DFT results

| compound | symmetry | case | method | calculated Eg (direct) [eV] | measured |
|---|---|---|---|---|---|
| Sr2Nb2O7 | Cmc21 | - | LDA | 2.767 | band gap 3.9 eV (layered perovskite) |
| Cs3InF6 | I4/mmm | fixed Cs3TlF6 cell | LDA | 5.229 | - |